Simulation summary

crystal & case & theory & remark & result \\
\hline
atomic F adsorbed on hydroxylated α-Al2O3(0001), with 15.3 bridging OH per nm² & coverage 0.73 per nm² & r2SCAN+rVV10 & not checked against measurements; at best metastable, as a reacted form is lower in r2SCAN+rVV10 & electronic adsorption energy ΔE$_{ads}$, exothermic negative -1.38 eV; E$_{ads}$ (vs. ½ F$_{2}$) -0.52 eV \\
HF on α-cristobalite SiO$_{2}$(101) with 4.9 Si-CH$_{3}$/nm² & intact molecule, surface coverage 0.61 nm^-2 & rev-vdW-DF2//r2SCAN+rVV10 & not checked against measurements & electronic adsorption energy ΔE$_{ads}$, exothermic negative -0.40 eV \\
H$_{2}$Se on amorphous HfO$_{2}$ with 6.7 OH/nm² & intact molecule, surface coverage 0.84 nm^-2 & r2SCAN+rVV10 & not checked against measurements; one small patch, and a learned potential made the glass & electronic adsorption energy ΔE$_{ads}$, exothermic negative -0.63 eV \\
acetic acid adsorbed on Si(100)-(2×1), with one Cl on each dimer atom & intact molecule, surface coverage 0.85 nm^-2 & HSE06-D3//r2SCAN+rVV10 & not checked against measurements & electronic adsorption energy ΔE$_{ads}$, exothermic negative -0.22 eV \\